Formula, Case, Method, Remark, Initial-state ΔBE(O 1s) vs. the O mean in the defect-free film [eV], Initial-state ΔBE(O 1s) vs. the same atom without the defect [eV]
amorphous InGaZnO4 (cooled at 270 K/ps), "O atom (bonded to 1 In and 2 Ga; 2.94 Å from the defect) at an O vacancy holding one H (charge -1; as H on metal; the missing O was bonded to 2 In, 1 Ga and 1 Zn; nearest metals Zn at 1.8 Å, In at 1.8 Å, Ga at 1.9 Å, In at 2.7 Å and Ga at 3.3 Å)", r2SCAN meta-GGA, "not checked against measurements; a learned potential made the glass; it may ionize in a larger cell; metals trap two of the electrons, and in HSE06 such forms are almost never as stable as charge +1; includes a lasting rearrangement of the glass; without the cell's charged background, about 0.2 eV higher per unit of positive charge; with the core hole its sign may differ", 0.49, -0.06